Calculated properties

ThAu (Cmcm) / DFT-r2SCAN / volume per atom: 26.1 Å^3/atom
La2Nb2O9 (C2/m) / DFT-PBEsol / volume per atom: 14.6 Å^3/atom